DFT results

Formula & Theory & Remark & Theoretical band gap E$_{g}$ including band-tail states [eV] \\
\hline
non-crystalline SiO$_{2}$-SrO (molar ratio 90:10) & hybrid DFT (HSE06) & a learned potential made the glass & 5.57 \\
non-crystalline SiO$_{2}$-La$_{2}$O$_{3}$ (molar ratio 85.7:14.3) & DFT (r2SCAN) & a learned potential made the glass & 4.42 \\
non-crystalline Al$_{2}$O$_{3}$-SiO$_{2}$-Sc$_{2}$O$_{3}$ (molar ratio 31.9:58.2:9.9) & hybrid DFT (HSE06) & a learned potential made the glass & 5.62 \\
amorphous Si74Al26 oxide & hybrid DFT (HSE06) & a learned potential made the glass & 5.90 \\
non-crystalline Si$_{0.58}$La$_{0.28}$Y$_{0.14}$O$_{0.97}$N$_{0.55}$ & hybrid DFT (HSE06) & a learned potential made the glass & 4.00 \\
non-crystalline SiO$_{2}$-Ta$_{2}$O$_{5}$-SrO (molar ratio 63.4:22:14.6) & DFT (r2SCAN) & a learned potential made the glass & 3.97 \\
non-crystalline SiO$_{2}$-Y$_{2}$O$_{3}$-Ta$_{2}$O$_{5}$ (molar ratio 77.3:15.3:7.4) & hybrid DFT (HSE06) & a learned potential made the glass & 5.42 \\
non-crystalline Al$_{2}$O$_{3}$-MgO-SiO$_{2}$ (molar ratio 37.9:42.8:19.3) & DFT (r2SCAN) & a learned potential made the glass & 3.92 \\
non-crystalline Si$_{0.42}$Mg$_{0.38}$Ta$_{0.2}$O$_{1.17}$N$_{0.37}$ & hybrid DFT (HSE06) & a learned potential made the glass & 4.10 \\
non-crystalline Si$_{0.87}$Ti$_{0.07}$Mg$_{0.06}$O$_{0.99}$N$_{0.63}$ & DFT (r2SCAN) & a learned potential made the glass & 1.70 \\
non-crystalline Si$_{0.56}$Y$_{0.44}$O$_{1.6}$N$_{0.12}$ & hybrid DFT (HSE06) & a learned potential made the glass & 5.25 \\
amorphous Si63La37 oxide & hybrid DFT (HSE06) & a learned potential made the glass & 5.84 \\